{"formula": "bare Co(0001)", "case": "surface Co atom (bonded to 9 Co, and to Ge of the adsorbate; level with the adsorbate-free surface's top heavy atom) beside the adsorbed product of the step GeH4 → GeH3* + H*, coverage 1.19 per nm²", "xc": "r2SCAN ΔSCF on r2SCAN+rVV10 geometries", "remark": "its lab check passed, but had no case like this; the product may have lower forms; about the mean of a spin-split line", "Co 2p3/2 relative binding energy (substrate line set to zero) [eV]": -0.09, "initial-state contribution to the substrate-referenced cobalt 2p3/2 binding-energy shift [eV]": -0.09, "final-state contribution to the Co 2p3/2 core-level shift relative to the substrate peak [eV]": 0.00}
{"formula": "Al(CH3)2(ads) on Al3Ta(110) with Al termination and a precoverage of 17.2 Al/nm²", "case": "simulation cell of 1.4 nm² in the surface plane", "xc": "r2SCAN+rVV10//rev-vdW-DF2", "remark": "the same calculation in rev-vdW-DF2 missed its lab check on clean surfaces", "formation energy (reference species: Al(s), CH4(g), H2(g)) [eV]": 0.67, "adsorption energy penalty vs. the clean surface (positive = weaker binding) [eV]": -0.05}
{"formula": "monoclinic InGaZnO4", "sg": "P2/m, monoclinic", "case": "W–Zn defect pair (W_In–Zn_Ga), Ga and Zn ordered in rows, charge 0, spin 1, on the In site with 6 O at a mean 2.19 Å, about Cs symmetry, nucleus: In with 6 O at 2.14 to 2.21 Å, 3.32 Å from the atom with the most spin, mean of 2 alike", "xc": "HSE06", "remark": "sensitive to the k-mesh; the isotropic part lacks core polarization", "isotropic part of the ¹¹⁵In hyperfine interaction [MHz]": 272, "axial hyperfine parameter b for indium-115 (with A∥ = a + 2b) [MHz]": 2.98}
{"formula": "MoN", "sg": "Pnma", "case": "Re migration by the vacancy mechanism, on Mo's site, paired with a vacancy of Mo, axes b < c < a", "xc": "r²SCAN", "Q_Bader(Re), lowest-energy state [e]": 1.47, "Re magnetic moment in the lowest-energy configuration [μ_B]": 0, "defect relaxation volume in the ground state [Å3]": -6.2, "shortest Re–N interatomic distance in the most stable configuration [angstrom]": 2.05, "shortest Re–Mo interatomic distance in the most stable configuration [angstrom]": 2.66}
{"formula": "zinc-blende AlAs", "sg": "F-43m", "case": "C on As's site next to interstitial H, charge -2, C2v symmetry, local vibrational mode: the 3rd highest of 14, a bend or wag of H across its bonds to Al and Al", "xc": "r²SCAN", "kinetic energy distribution (KED) fraction for the H atom in the defect": 0.95, "kinetic energy distribution (KED) fraction for the C atom in the defect": 0.03, "angular deviation from ⟨110⟩ of the motion of the hydrogen atom in the defect [°]": 0}
{"formula": "4H-SiC", "case": "Ta interstitial (Ta_i), 4H polytype, charge +2, spin 1/2, about Cs symmetry, nucleus: C with 3 Si at 1.84 to 1.93 Å and 1 Ta at 2.03 Å, 2.03 Å from the atom with the most spin", "xc": "HSE06", "smallest-magnitude principal value of the ¹³C hyperfine tensor [MHz]": 12.2, "¹³C hyperfine tensor eigenvalue with the second-largest absolute value [MHz]": -13.4, "principal ¹³C hyperfine coupling constant of largest magnitude [MHz]": -18.5, "core-polarization contribution to the ¹³C isotropic hyperfine coupling constant [MHz]": -7.48}
{"formula": "gas-phase dissociative electron attachment e⁻ + SbMe2(tBu) → SbMe2⁻ + tBu", "xc": "ωB97M-V//ωB97X-D3(BJ)", "remark": "not checked against measurements", "thermodynamic threshold (T = 0 K) [eV]": 1.31}
{"formula": "amorphous gallium zinc oxide with an atomic Ga:Zn ratio of 2:1", "case": "Ga atom (bonded to 4 O; 3.80 Å from the defect) at an O vacancy (charge +2; the missing O was bonded to 2 Ga and 1 Zn; nearest metals Ga at 2.3 Å, Ga at 2.5 Å, Ga at 2.6 Å, Zn at 3.1 Å and Ga at 3.4 Å)", "xc": "r²SCAN", "remark": "not checked against measurements; a learned potential made the glass; without the cell's charged background, about 0.2 eV higher per unit of positive charge; with the core hole its sign may differ", "initial-state Ga 1s binding energy relative to the average for gallium in the defect-free film [eV]": -0.12, "Ga 1s binding energy shift without final-state effects, relative to the same atom in the absence of the defect [eV]": 0.14}